According to r2SCAN+rVV10, the reaction N-H* + MoCl5 → N-MoCl4* + HCl at a full inhibitor layer of benzoic acid (bound by PhCOOH + NH2* → C7H5O2* + NH3; 4.3 per nm²) on amorphous Si₃N₄ with 4.3 NH₂ and 4.3 NH per 100 Å² of surface (1.16 nm² supercell) (remark: an unconfirmed saddle; one patch of a glass that a learned potential made; the slab has a lower form) has a reacting Mo–N bond distance at the saddle point of 1.93 Å, a shorter of the two N-H distances involved in the reaction at the transition state of 1.04 Å, a TS N···H distance, longer reacting contact of 3.12 Å, a reacting Mo–Cl bond distance at the saddle point of 2.54 Å and a reacting H–Cl bond distance at the saddle point of 2.72 Å.